Computed values

Formula, System, Functional, Remark, Result
*SiHCl → *SiH + *Cl on the Co/Si-terminated CoSi(100) facet, -, rev-vdW-DF2, this method missed its lab check, activation barrier from the adsorbed reactant 0.16 eV
"Ru(0001), with a full layer of H in fcc hollows", "H2 adsorbed, 1.01 nm² cell", transition-state theory on r2SCAN+rVV10, not checked against measurements, log10 of the prefactor of molecular desorption in s⁻¹ (250 °C) 11.2; log10 of the rate constant of molecular desorption in s⁻¹ (150 °C) 11.7; log10 of the rate constant of molecular desorption in s⁻¹ (250 °C) 11.7; log10 of the rate constant of molecular desorption in s⁻¹ (350 °C) 11.6; log10 of the rate constant of molecular desorption in s⁻¹ (450 °C) 11.5